Computed values

Formula & Space group & System & Theory & Remark & Result \\
\hline
PtF4 & I41md & +0.75% uniaxial strain along [110] & DFT (PBEsol) & doubtful: the cell may not be fully relaxed & shortest distance from F to its first shell of neighbours 1.867 Å; longest distance from F to its first shell of neighbours 2.040 Å; mean transverse strain -0.354 % \\
HfCs$_2$F$_4$Br$_2$ & C2/m & - & r2SCAN meta-GGA & doubtful: two programs disagree under PBEsol & shortest distance from F to its first shell of neighbours 1.973 Å; longest distance from F to its first shell of neighbours 1.973 Å \\
CH3F & P21/c & - & rVV10 & - & shortest distance from F to its first shell of neighbours 1.435 Å; longest distance from F to its first shell of neighbours 1.435 Å \\